Computed values

Calculations on an In atom (with a share of the trapped electrons; neighbours O at 2.12, 2.14, 2.27 and 2.44 Å; nearest metal In at 2.81 Å; 1.73 Å from the defect) at an O vacancy (charge 0; the missing O was bonded to 2 In and 1 Zn; nearest metals In at 1.7 Å, In at 2.0 Å, Zn at 2.6 Å, Ga at 3.4 Å and Ga at 3.7 Å) in amorphous InGaZnO₄ (a-InGaZnO₄) with r²SCAN (remark: such values missed their lab check, which had only other elements; a learned potential made the glass) yield a quadrupole coupling C_Q of ¹¹⁵In of -357 MHz and a field-gradient asymmetry η of 0.31.